First-principles data

Task: estimate the r²SCAN+D3(BJ)-ATM+SOC result for neutral antisite arsenic on the gallium sublattice (As_Ga) (next to 4 Sb) in In5Ga2AsSb6 (space group No. 1) (supercell size: 28 atoms, reference: pure elements) (remark: doubtful: it includes the strain energy of another functional's geometry).
Answer: formation energy 1.6 eV

Task: estimate the PET-OMAD-S (machine-learned potential) result for neutral antisite magnesium on the platinum sublattice (Mg_Pt) (site 2 of 3) in Mg2Pt5Au (space group No. 55) (supercell size: 32 atoms, reference: pure elements).
Answer: formation energy -0.7 eV

Q: What does rVV10 give for a neutral selenium vacancy (V_Se) (site 1 of 5) in ordered Hf0.6Ti0.4Se2 (space group No. 164) (supercell size: 45 atoms, reference: pure elements)?
A: The formation energy is 3.4 eV.

Task: estimate the PBEsol result for a neutral Ir vacancy in Ba2IrPtGe (space group P4/nmm) (30-atom cell, from the pure elements).
Answer: formation energy 1.3 eV